Calculated properties

formula & theory & result \\
\hline
GeI2 on Mo0.75W0.25Se2 & HSE06 with r²SCAN's spin-orbit shift & computed band gap Eg of the bottom layer 1.78 eV; computed band gap Eg of the top layer 2.66 eV \\
P6/mmm YSi2(10-10) on P-4m2 Si3Ge(210) [diamond structure (310)], fit 4 & r²SCAN+rVV10 & closest atomic contact across the interface 2.36 Å; interface dipole Δ -0.0554 eV \\
tetragonal FeF2(110) covered by body-centered cubic Na(100) & r²SCAN+rVV10 & closest atomic contact across the interface 2.21 Å; interface dipole Δ -1.56 eV \\
cubic K2O(111)/hexagonal SrIn2P2(0001) junction & r²SCAN+rVV10 with HSE06 band edges & valence band offset Ev(film) − Ev(substrate) -0.807 eV; conduction band offset Ec(film) − Ec(substrate) 1.41 eV \\